crystal	space group	system	theory	result
ferroelectric orthorhombic HfO₂	-	biaxially strained by -1% in the (001) plane	DFT (PBEsol)	longest distance from Hf to its first shell of neighbours 2.201 Å; strain normal to the (001) plane 0.675 %
HfPtSe₄	P2/m, monoclinic	biaxially strained by +1% in the (100) plane	PBE+D3(BJ)	longest distance from Hf to its first shell of neighbours 2.677 Å; strain normal to the (100) plane -0.929 %
HfMgZn₄	Pmma, orthorhombic	biaxially strained by +1.5% in the (001) plane	DFT (PBE)	longest distance from Hf to its first shell of neighbours 3.217 Å; strain normal to the (001) plane -0.998 %
HfNbSi₄Ti₂	Pmmm, orthorhombic	biaxially strained by -1.6% in the (100) plane	DFT (PBEsol)	longest distance from Hf to its first shell of neighbours 2.866 Å; strain normal to the (100) plane 1.615 %